When orthorhombic MgCdZn₂Se₄ (space group Amm2, No. 38) is calculated with DFT-PBEsol, the hole effective mass (harmonic mean over directions) is 0.254 mₑ, the Hill-averaged shear modulus G_H is 20.34 GPa, the VRH Young's modulus is 54.50 GPa, the VRH Poisson's ratio is 0.339 and the aggregate compressional wave velocity V_P is 4.128 km/s.
When monoclinic Ba₂ReH₇ (space group Cm, No. 8) is calculated with DFT-r2SCAN, the hole effective mass (harmonic mean over directions) is 3.125 mₑ.
When GaAsO4 (space group I-4) is calculated with TASK, the hole effective mass (harmonic mean over directions) is 3.674 mₑ.
When cubic LiHfRhPb (space group F-43m, No. 216) is calculated with DFT-PBEsol, the hole effective mass (harmonic mean over directions) is 0.560 mₑ, the Hill-averaged shear modulus G_H is 59.23 GPa, the VRH Young's modulus is 154.4 GPa, the elastic stiffness c11 is 180.6 GPa and the elastic stiffness c12 is 105.7 GPa.
We ran optB86b-vdW on AgZn2AlSe4 (space group I-42m) and found that its hole effective mass (harmonic mean over directions) is 0.273 mₑ.
We ran TASK on InGaSTe2 (space group Cc) and found that its hole effective mass (harmonic mean over directions) is 0.486 mₑ.
When half-Heusler HfIrSb is calculated with DFT (LDA), the hole effective mass (harmonic mean over directions) is 0.308 mₑ.
When trigonal B₆SbP₅ (space group P31m, No. 157) is calculated with DFT-PBEsol, the hole effective mass (harmonic mean over directions) is 0.392 mₑ, the Hill-averaged shear modulus G_H is 145.8 GPa, the VRH Young's modulus is 334.0 GPa, the maximum zone-centre vibrational frequency of the computational cell is 827.5 cm⁻¹, the mixing enthalpy with respect to P63mc BP and P63mc BSb is 43.64 meV atom⁻¹ and the VRH Poisson's ratio is 0.145.
We ran GAM on rhombohedral Zn₃ScAlS₆ (space group R3m, No. 160) (remark: doubtful: the gap is so narrow that the bands may be inverted) and found that its hole effective mass (harmonic mean over directions) is 0.863 mₑ.
When orthorhombic RbAuSe (space group Cmcm, No. 63) is calculated with MS2, the hole effective mass (harmonic mean over directions) is 0.890 mₑ.
When orthorhombic InGaAlP₃ (space group Pmm2, No. 25) is calculated with DFT-PBEsol, the hole effective mass (harmonic mean over directions) is 0.259 mₑ, the Hill-averaged shear modulus G_H is 42.26 GPa, the VRH Young's modulus is 107.6 GPa, the VRH Poisson's ratio is 0.273 and the empirical-model Hv is 6.381 GPa.
When rhombohedral NaMg₄Sb₃ (space group R-3m, No. 166) is calculated with DFT-PBEsol, the hole effective mass (harmonic mean over directions) is 0.275 mₑ, the Hill-averaged shear modulus G_H is 19.48 GPa, the VRH Young's modulus is 48.41 GPa, the elastic stiffness c11 is 70.98 GPa and the elastic stiffness c12 is 27.82 GPa.
When rhombohedral ordered Mg₀.₂Cd₀.₈S (space group R3m, No. 160) is calculated with DFT-r2SCAN, the hole effective mass (harmonic mean over directions) is 0.458 mₑ.
When monoclinic AlGa₂NO₇ (space group Cm, No. 8) is calculated with TASK (remark: doubtful), the hole effective mass (harmonic mean over directions) is 2.834 mₑ.
We ran DFT-PBEsol on AlScIn2N4 (space group Cm) and found that its hole effective mass (harmonic mean over directions) is 0.670 mₑ, its Hill-averaged shear modulus G_H is 116.2 GPa, its VRH Young's modulus is 291.7 GPa, its VRH Poisson's ratio is 0.255 and its aggregate compressional wave velocity V_P is 7.304 km/s.
We ran DFT-PBEsol on K2InBiI6 (space group R3) and found that its hole effective mass (harmonic mean over directions) is 0.163 mₑ, its Hill-averaged shear modulus G_H is 4.20 GPa, its VRH Young's modulus is 11.42 GPa, its elastic stiffness c11 is 19.95 GPa, its elastic stiffness c12 is 12.31 GPa and its elastic stiffness c13 is 11.51 GPa.
We ran PBEsol+D3(BJ) on orthorhombic Na₂AgCl₃ (space group Immm, No. 71) and found that its hole effective mass (harmonic mean over directions) is 1.346 mₑ, its Hill-averaged shear modulus G_H is 14.64 GPa, its VRH Young's modulus is 39.04 GPa, its VRH Poisson's ratio is 0.334 and its aggregate compressional wave velocity V_P is 4.056 km/s.
When orthorhombic Cd₂Mg₂S₃Se (space group Amm2, No. 38) is calculated with DFT-PBEsol, the hole effective mass (harmonic mean over directions) is 0.445 mₑ, the Hill-averaged shear modulus G_H is 16.95 GPa, the VRH Young's modulus is 46.23 GPa, the VRH Poisson's ratio is 0.363 and the aggregate compressional wave velocity V_P is 4.552 km/s.
We ran DFT-r2SCAN on rhombohedral SrIn₂SnO₆ (space group R3, No. 146) (remark: doubtful) and found that its hole effective mass (harmonic mean over directions) is 3.523 mₑ.
We ran DFT-r2SCAN on monoclinic Ba₃MoO₆ (space group C2/m, No. 12) and found that its hole effective mass (harmonic mean over directions) is 1.857 mₑ.
When rhombohedral YGaO₃ (space group R32, No. 155) is calculated with r2SCAN+D3(BJ)-ATM (remark: doubtful), the hole effective mass (harmonic mean over directions) is 2.013 mₑ.
When monoclinic KZrPO₅ (space group C2/c, No. 15) is calculated with DFT (LDA) (remark: doubtful), the hole effective mass (harmonic mean over directions) is 0.863 mₑ.
We ran SCAN+rVV10 on tetragonal CdMg₄S₄Se (space group I-4m2, No. 119) (remark: doubtful) and found that its hole effective mass (harmonic mean over directions) is 0.650 mₑ.
When cubic Li₂BeSi (space group F-43m, No. 216) is calculated with DFT (LDA) (remark: doubtful: the gap is so narrow that the bands may be inverted), the hole effective mass (harmonic mean over directions) is 0.116 mₑ.